Simulation summary

We ran DFT-PBEsol on Ga₃Rh₂Ru (space group P3̄m1, No. 164) and found that its density of states within about 0.4 eV of the Fermi level is 0.249 states/eV per atom, its shear modulus (Hill average) is 97.80 GPa, its Young's modulus (Hill average) is 255.5 GPa, its elastic constant C11 is 350.4 GPa, its elastic constant C12 is 154.9 GPa and its elastic constant C13 is 154.9 GPa.
We ran rev-vdW-DF2 on a neutral Si-on-Te antisite (site 2 of 2) in Y6SiTe3S2 (space group C2/m) (36-atom cell) and found that its density of states within about 0.4 eV of the Fermi level is 0.363 states/eV per atom.
We ran MS-PBEl on Mo substituting for Ti (8-fold site) in Ti5Rh3 (space group P63/mcm) (1 in 20) and found that its density of states within about 0.4 eV of the Fermi level is 1.030 states/eV per atom.
We ran HISS on C₇Nb₂Ta₅ (space group R3̄m, No. 166) and found that its density of states within about 0.4 eV of the Fermi level is 0.261 states/eV per atom.
When phosphorus on the germanium site (PGe) (site 7 of 7) in C₂Ge₇Si₅ (space group R3m, No. 160) (4.76% P-doped) is calculated with DFT-HSE06, the density of states within about 0.4 eV of the Fermi level is 0.084 states/eV per atom.
We ran DFT-HSE06 on MgSr₄Zn₃ (space group Pmm2, No. 25) and found that its density of states within about 0.4 eV of the Fermi level is 0.763 states/eV per atom.
When a neutral Ge vacancy in Mn4FeGe3 (space group P-31m) (32-atom cell) is calculated with MS2, the density of states within about 0.4 eV of the Fermi level is 0.495 states/eV per atom, the spin polarisation near the Fermi level is -30.52 %, the net spin moment of the cell is 59.15 μB and the largest spin moment on one atom is 3.634 μB.
When cadmium on the silver site (CdAg) in AgIn₂Sc₃ (space group P3̄m1, No. 164) (1 out of 6) is calculated with DFT-r2SCAN, the density of states within about 0.4 eV of the Fermi level is 0.738 states/eV per atom.
When AgAu₂Mg₂ (space group P4/mbm, No. 127) is calculated with DFT-r2SCAN (remark: doubtful), the density of states within about 0.4 eV of the Fermi level is 0.272 states/eV per atom.
When bismuth on the arsenic site (BiAs) (site 1 of 2) in As₃Sc₄Te (space group P6₃/mmc, No. 194) (16.7% Bi-doped) is calculated with DFT-r2SCAN, the density of states within about 0.4 eV of the Fermi level is 0.368 states/eV per atom.
When As substituting for Ge (3-fold site) in Ge2SbSe3 (space group P-1) (1 in 12) is calculated with rVV10, the density of states within about 0.4 eV of the Fermi level is 0.217 states/eV per atom.
We ran HISS on a neutral iron vacancy defect (VFe) in FeLaSi₃ (space group I4mm, No. 107) (25 atoms per supercell) and found that its density of states within about 0.4 eV of the Fermi level is 0.275 states/eV per atom.